Computed values

adsorbate-free Si(001)-(2×1) strained biaxially by −1.5% in the surface plane, reaction C (adatom) + Si (top layer) → C (top layer) + Si (adatom) (incorporation of an adatom), surface cell area 2.29 nm²
functional: r2SCAN+rVV10
mean adatom–host bond distance for carbon: 1.81 Å
mean C-host bond distance (C in the surface layer): 1.84 Å

a parallel bilayer of HfS2 midway between AbC AbC and AbC BcA stacking, sites lettered from the bottom, anions in capitals
functional: LDA
remark: not checked against measurements
stacking energy relative to AbC AbC: 31.12 meV per unit cell
interlayer spacing d (between the facing atomic planes): 2.976 Å

a (100) superlattice of rutile TiO2 and SiO2, 7 and 1 cation planes in turn, stress-free, space group P2/m, the ideal rutile cell's axes, single domain at 0 K and fixed strain
functional: r2SCAN+rVV10 with PBEsol's Born charges and ε∞
remark: this method missed its lab check; undoped rutile TiO2 comes out much too soft
out-of-plane dielectric constant between fields of ±1 MV/cm: 77.6
out-of-plane polarisation induced by a field of 1 MV/cm: 6.78 μC/cm2
volumetric energy density on charging to 1 MV cm⁻¹ perpendicular to the layer planes: 3.36 J/cm³

amorphous gallium zinc oxide with an atomic Ga:Zn ratio of 1:5, Zn atom (bonded to 3 O and 1 H; to 4 O without the defect; 1.74 Å from the defect) at an O vacancy holding one H (charge +1; as H on metal; the missing O was bonded to 1 Ga and 3 Zn; nearest metals Zn at 1.5 Å, Zn at 2.1 Å, Zn at 2.1 Å, Ga at 2.4 Å and Zn at 3.4 Å)
functional: HSE06 on r2SCAN geometries
remark: such values missed their lab check; a learned potential made the glass
C_Q(⁶⁷Zn): 16.5 MHz

Ru(C2H5)(CO)2(a) → Ru(C2H5)(CO)(a) + CO(a) on the ruthenium (0001) surface
functional: RPBE//rev-vdW-DF2
remark: this method puts whole depositions too far uphill
energy change of the surface reaction, each species adsorbed on its own: -0.05 eV

bilayer of WSSe (S-W-Se from the bottom) in AbA AcA stacking, stacking written from the bottom layer up, anion sites capitalized
functional: HSE06-D3(BJ) on r2SCAN+rVV10 geometries
remark: not checked against measurements; sensitive to the layer spacing, which this method didn't relax
ΔE relative to AbA BaB stacking: 129.09 meV per unit cell

amorphous InGaZnO4 quenched at 270 K/ps, O atom (bonded to 1 In, 1 Ga and 1 Zn; 3.73 Å from the defect) at an O vacancy holding two H (charge 0; as two H on metals; the missing O was bonded to 2 Ga and 1 Zn; nearest metals Zn at 1.8 Å, Ga at 2.0 Å, Ga at 2.2 Å, In at 3.6 Å and Zn at 3.7 Å)
functional: LAK on r2SCAN geometries
remark: such values missed their lab check; a learned potential made the glass; includes a lasting rearrangement of the glass
¹⁷O NMR quadrupolar coupling parameter C_Q: 4.55 MHz

non-polar orthorhombic HfO2 (space group Pbcn) doped with 18.8 cat.% Al and charge-balanced by oxygen vacancies on 4.69% of oxygen sites, zero pressure, one Hf26Al6O61 SQS
functional: r2SCAN+rVV10
remark: not checked against measurements; the polar phase is strongly distorted
total energy difference with respect to the polar Pca2_1 polymorph: -1.1 meV per formula unit

wurtzite AlN containing 27.1 at.% scandium relative to total cations, zero pressure, one Al35Sc13N48 SQS
functional: r2SCAN+rVV10
mean Bader net atomic charge on aluminum: 2.50 e
mean Bader net atomic charge on scandium: 1.88 e
mean Bader net atomic charge on nitrogen: -2.33 e

Er-doped tetragonal (P42/nmc) Hf0.5Zr0.5O2 with Er on 6.25% of cation sites and compensating vacancies on 1.56% of O sites, in-plane cell vectors of the polar phase's (001) plane scaled by 0% biaxial strain, own orientation of lowest energy, one special quasi-random Hf15Zr15Er2O63 cell
functional: r2SCAN
remark: the same calculation in r2SCAN+rVV10 missed its lab check; the tetragonal cell is distorted, and is tetragonal only on average; linear only in small fields
average low-frequency dielectric constant at constant strain: 47.3
static ε^S33 in the film frame, with the fourfold axis in the film plane: 63.7
smallest eigenvalue of the static εr tensor at zero strain change: 21.2
middle eigenvalue of the static dielectric tensor at fixed strain: 35.8
largest principal static dielectric constant at fixed strain: 84.9

cyclo[C(CH2CH3)(SiH)CHCHCHCH](ads) → cyclo[C(CH2CH3)(Si)CHCHCHCH](ads) + H(ads) over Si-terminated CoSi2 (111)
functional: rev-vdW-DF2
remark: this method missed its lab check
intrinsic activation energy of the surface step, from the adsorbed reactant: 0.97 eV

gas-phase dissociation GeHMeCl2⁻ → GeMeCl2⁻ + H
functional: ωB97M-V//ωB97X-D3(BJ)
remark: not checked against measurements
D(0 K): 1.27 eV

amorphous In-Ga-Zn oxide (In:Ga:Zn = 1:4:1), O atom (bonded to 1 In and 2 Ga; 2.89 Å from the defect) at interstitial H (charge -1; as H on metal; nearest metals Ga at 1.6 Å, Ga at 2.2 Å, Ga at 3.2 Å, Ga at 3.3 Å and In at 3.4 Å)
functional: r2SCAN
remark: such values missed their lab check; a learned potential made the glass; usually not the lowest form at this charge; includes a lasting rearrangement of the glass
¹⁷O NMR quadrupolar coupling parameter C_Q: 4.99 MHz
asymmetry parameter of the nuclear quadrupole interaction: 0.50

the gas-phase dissociative electron attachment e⁻ + CF3CH2CH3 → CF3CH2 + CH3⁻, parent molecule: 1,1,1-trifluoropropane
functional: ωB97M-V//ωB97X-D3(BJ)
remark: not checked against measurements
thermochemical onset at 0 K: 3.95 eV

α-quartz SiO2 in P3221, Au on Si's site, charge -2, spin 1/2, about C1 symmetry, nucleus: Si with 4 O at 1.56 to 1.65 Å, 3.35 Å from the atom with the most spin
functional: PBEsol on HSE06 geometries
remark: the isotropic part lacks core polarization
isotropic ²⁹Si hyperfine parameter A_iso: -8.50 MHz
²⁹Si dipolar hyperfine coupling T (A∥ = a_iso + 2T): -2.14 MHz

gas-phase dissociative ionization e⁻ + SiCpH2 → SiH2⁺ + Cp + 2 e⁻
functional: ωB97M-V//ωB97X-D3(BJ)
remark: not checked against measurements
thermochemical onset at 0 K: 10.94 eV

amorphous In-Ga-Zn-O (In:Ga:Zn = 1:3:2), O atom (neighbours Ga at 1.84 Å (which has 4 O), In at 2.10 Å (5 O), Zn at 2.13 Å (4 O); 2.56 Å from the defect) at interstitial H (charge 0; as H on metal; nearest metals Zn at 1.9 Å, Zn at 2.5 Å, Ga at 2.5 Å, Zn at 2.7 Å and Ga at 3.0 Å)
functional: r2SCAN
remark: a learned potential made the glass; the structure isn't a minimum in HSE06; this form is never the stable one in HSE06
s-orbital spin population in the atom's PAW sphere: 0.004 electrons
spin-up minus spin-down p occupancy of the atom's PAW sphere: 0.062 electrons

aqueous oxidation of the Ge-Si bond of GeH-Si at a corner of a ten-atom cage cut from silicon and capped with H, as on a (111) face, with Si elsewhere (a cluster model of SiGe) by peracetic acid, reactants plus 3 explicit H2O, etchant conc. 1 M, multistep oxidative route
functional: ωB97M-V/SMD//B3LYP-D4
remark: this method missed its lab check
electronic energy of the pre-reaction complex with respect to the separated reactants: -33.1 kJ/mol
electronic energy of the first transition structure (Si–O formation accompanied by 2 H transfers) measured from the reactants at infinite separation: 39.2 kJ/mol
electronic energy of the intermediate relative to the separated reactants (with the bond whole): 32.7 kJ/mol
electronic energy of the second transition state relative to the separated reactants (Ge-O forms, Ge-Si breaks, O-O breaks and 2 H transfers): 63.4 kJ/mol
electronic energy of the product complex relative to the isolated reactants: -442.8 kJ/mol

single Cu adatom on fcc Co(111)
functional: r2SCAN+rVV10
remark: this method missed its lab check on metal adatoms
adatom adsorption energy, E_ads = E(slab+atom) − E(slab) − E(atom): -3.438 eV

sinoite (disilicon dinitride oxide), point defect Pt_{Si}
functional: DD-RSH-CAM
Pt–O nearest-neighbour bond length for charge -4: 2.02 Å
platinum displacement from the lattice site in the -4 charge state: 0.83 Å

HfF4 bulk phase in C2/c, etch reaction HfF4(s) + 2 HBr(g) → HfF2Br2(g) + 2 HF(g)
functional: HSE06-D3(BJ)//r2SCAN+rVV10
remark: only r2SCAN+rVV10 has a lab check's verdict
net reaction energy per atom removed: 2.60 eV

amorphous ZrO2 on amorphous Al2O3, O atom (bonded to 2 Al at 1.87 to 1.89 Å and 2 Zr at 2.19 to 2.21 Å; 0.4 Å into the amorphous ZrO2 from the interface) in a stack
functional: HSE06
remark: one small model of the interface
q_O (IAO, ground state): -0.85 e

MoO2Cl2 adsorbed on Si(111), with one H on each top Si atom, coverage 0.87 per nm², intact
functional: rev-vdW-DF2//r2SCAN+rVV10
remark: not checked against measurements; at best metastable, as a reacted form is lower in r2SCAN+rVV10
adsorption energy (negative if bound): -0.30 eV

Ni5Al3 in Cmmm, (001) top surface, current along [110], single crystal with fully diffuse surfaces, with the a axis shorter than b
functional: r2SCAN + a Boltzmann size-effect model
remark: not checked against measurements; its bulk resistivity comes from a calculation that missed its lab check
film resistivity ρ at t = 5 nm, T = 295 K: 31.4 μΩ cm
film resistivity ρ at t = 10 nm, T = 295 K: 23.3 μΩ cm
film resistivity ρ at t = 20 nm, T = 295 K: 19.1 μΩ cm

the gas-phase dissociative electron attachment e⁻ + WSF2 → WF2⁻ + S
functional: CCSD(T)//ωB97X-D3(BJ)
remark: not checked against measurements; a ground state's spin is unsure
thermochemical onset at 0 K: 4.28 eV

GaN (P63mc) with Zn on 2.08% of the Ga sites (9.2×10²⁰ cm⁻³), periodic array of neutral dopants, at the undoped r2SCAN lattice, no spin-orbit coupling
functional: TASK on r2SCAN geometries
remark: the same calculation in HSE06 missed its lab check
calculated band-gap change ΔEg for jellium hole doping of the pure host to the same carrier concentration: 0.028 eV
absorption-edge blueshift for the pristine host with as many holes and a uniform compensating background: 0.263 eV
hole effective mass from the plasma frequency (undoped host in jellium, same p): 1.41 m0
unscreened plasma frequency ħω_p (undoped host, same hole density, compensating jellium): 0.945 eV

tungsten silicide in I4/mmm, unsupported (110) film with a thickness of 0.91 nm, made, thickness 4 ML, temperature 300 K, current direction [1-1-1]
functional: PBEsol + non-self-consistent spin-orbit coupling on rescaled r2SCAN geometries
remark: not checked against measurements
ballistic conductance per unit width: 6.55 G₀/nm
conductance per unit cross-section in the ballistic limit: 0.559 ×10¹⁵ S/m²
ballistic G/A as a fraction of the bulk value: 3.41
electrical conductivity normalized to the bulk value for the same constant relaxation time: 1.77

otherwise H-terminated AlN(0001), reaction GaCH3(g) + NH2* → NH(GaH(CH3))* (insertion in a surface bond) at a surface Al atom, H-covered to 0.75 monolayer, next to an H-covered Al, 1.00 nm² periodic surface cell
functional: HSE06-D3(BJ)//r2SCAN+rVV10
remark: not checked against measurements; the surface rearranged as it relaxed
energy change on going from the separated reactants to the product: -2.27 eV

amorphous In-Ga oxide (In:Ga = 1:1), In atom (bonded to 5 O; 3.23 Å from the defect) at interstitial H (charge -1; as a hydroxyl; nearest metals Ga at 2.4 Å, Ga at 2.4 Å, Ga at 2.6 Å, In at 2.9 Å and In at 3.1 Å)
functional: LAK on r2SCAN geometries
remark: such values missed their lab check, which had only other elements; a learned potential made the glass; it may ionize in a larger cell; metals trap two of the electrons, and in HSE06 such forms are almost never as stable as charge +1; includes a lasting rearrangement of the glass
¹¹⁵In NQCC (C_Q): -250 MHz

Ga3Hf2 in Fdd2, structure optimized with r2SCAN, axes chosen so that b > a > c
functional: r2SCAN + SOC + Boltzmann transport with a constant mean free path
remark: the same calculation in r2SCAN missed its lab check
Hall carrier density at 295 K from the absolute value of the average Hall coefficient: 1.53 ×10²² cm⁻³
Hall mobility per nanometre of carrier mean free path (T = 295 K): 2.16 cm²/(V s)

the reaction Co(iPr-amd)* + H* → Co* + HiPr-amd* on Co/Si-terminated CoSi(100), HiPr-amd: N,N'-diisopropylacetamidine, iPr-amd: N,N'-diisopropylacetamidinate
functional: optB88-vdW//rev-vdW-DF2
remark: the same calculation in rev-vdW-DF2 missed its lab check; only an estimate, as no saddle converged
ETS − EIS, with the reactants adsorbed separately as the initial state: 1.86 eV

gas-phase reaction Si3H8 → SiH(SiH3)2 + H
functional: ωB97M-V//PBE0-D3(BJ)
DH_298 (bond dissociation enthalpy): 363.5 kJ/mol
reaction Gibbs energy, ΔrG, at T = 298 K and p = 1 bar: 326 kJ/mol
reaction Gibbs energy, ΔrG, at T = 500 K and p = 1 bar: 301 kJ/mol
reaction Gibbs energy, ΔrG, at T = 700 K and p = 1 bar: 275 kJ/mol